Computed values

Formula  Symmetry  Case  Method  Remark  Shortest Ge–N bond length at peak stress among bonds present in the unstrained crystal [Å]  Length of the longest original Ge–N bond at the stress maximum [Å]  Shortest Ga–N bond length at peak stress among bonds present in the unstrained crystal [Å]  Length of the longest original Ga–N bond at the stress maximum [Å]
GaN  P6_3mc  ordered alloy with Ge substituting for 1 of 8 Ga atoms, wurtzite, charge-neutral Ga7GeN8 supercell, space group P3m1, uniaxial tension along [0001], other stress components relaxed  r2SCAN meta-GGA  run without spin, though a magnetic state lies lower at the highest stress  1.93  2.55  1.9  2.31